DFT results

| Compound | Space group | Method | Remark | Result | measured |
|---|---|---|---|---|---|
| Sc6IrSb2 | P-62m | DFT (PBE) | - | calculated band gap 0.00 eV | - |
| B4CdHf3 | R-3m | r2SCAN meta-GGA | - | density 11.20 g/cm³; cohesive energy 6.43 eV/atom; states at Fermi level 0.316 per eV per atom | - |
| Rb3Ta(O2)4 | I-42m | r2SCAN meta-GGA | - | formation energy -1.56 eV/atom | - |
| KO4PtSb | Pnma | r2SCAN meta-GGA | - | formation energy -1.34 eV/atom | - |
| CTi3Tl | Pm-3m | DFT (PBEsol) | - | magnetic moment 0.00 μB/atom | - |
| AlO2Tl | Fd-3m | r2SCAN meta-GGA | without LO-TO splitting | highest zone-center phonon 964 cm-1 | - |
| Ca2PdPt2 | Immm | DFT (PBEsol) | - | phonon-limited resistivity at 300 K along the best direction 14.07 μΩ cm; ratio of the highest to the lowest resistivity by direction 1.62; phonon-limited resistivity at 77 K by Ziman's formula 3.20 μΩ cm; rise of the phonon-limited resistivity with temperature at 300 K 0.35 % per K; Drude lifetime of the electrons at 300 K 22.5 fs; plasma energy in PBEsol 3.62 eV | - |
| 2H-tantalum(IV) selenide | P63/mmc | r2SCAN meta-GGA | - | density 8.01 g/cm³ | density = 8.66 g/cm³ (2H) |
| B2CaF2O3 | P31m | r2SCAN meta-GGA | - | volume 9.2 Å³/atom | - |
| Au2CdZr | Fm-3m | r2SCAN meta-GGA | - | magnetic moment 0.00 μB/atom | - |
| silver hexacyanoiridate(III) (Ag3Ir(CN)6) | C2/m | r2SCAN meta-GGA | - | formation energy 0.30 eV/atom | - |
| Cd3La | Cmcm | r2SCAN meta-GGA | - | density 7.73 g/cm³; energy above competing phases -9 meV/atom; cohesive energy 2.16 eV/atom; states at Fermi level 0.77 per eV per atom | - |